Simulation summary

Within MACE-MPA-0 (machine-learned potential), Mn₅Fe₃ (Cmmm) is found to have an E_f of 0.01 eV per atom.